Simulation summary

## Ag2SiS3 (P21/c), +3% uniaxial strain along [010]
DFT (r2SCAN) results
longest Si–X distance (X = first-shell neighbor): 2.183 Å
mean transverse normal strain: -1.129 %

## B19 PdTi, +1% [001] uniaxial strain
DFT (r2SCAN) results
density of states within about 0.2 eV of the Fermi energy: 1.019 states/eV per atom
average Fermi velocity: 3.275 10⁵ m/s
energy difference ΔE with respect to the unstrained lattice: 0.720 meV/atom
longitudinal stress in uniaxial tension (+) or compression (−): 1.738 GPa

## CaCu2Sn2 (#63)
hybrid DFT (HSE06) results
density of states within about 0.2 eV of the Fermi energy: 0.280 states/eV per atom

## C18H10Cl2 (#2), pressurized to 4 GPa
HSE06+D3(BJ) results
calculated direct band gap: 1.493 eV
mh* (harmonic average over directions): 1.818 mₑ

## C6H10ClNO2 (#2)
DFT (LDA) results
remark: doubtful: it includes the strain energy of another functional's geometry
formation energy: -0.52 eV/atom

## N2PbSiTi4 (#10)
PET-OMAD-S (machine-learned potential) results
cell volume per atom: 13.5 A^3/atom

## Sr4SO3 (P-43m)
DFT (LDA) results
remark: doubtful
mh* (harmonic average over directions): 3.616 mₑ

## Hf2OCl5 (I4/mmm), +2% biaxial strain in the (001) plane, other dimensions held
DFT (r2SCAN) results
density of states within about 0.2 eV of the Fermi energy: 0.343 states/eV per atom
energy difference ΔE with respect to the unstrained lattice: 9.996 meV/atom
half-trace of the in-plane stress tensor (compression negative): 2.896 GPa